Calculated properties

hafnium vanadium sulfide Hf$_3$VS$_8$ in C2/m; r2SCAN+rVV10; spontaneous magnetization 0.044 T; Fermi-level spin polarization 95 %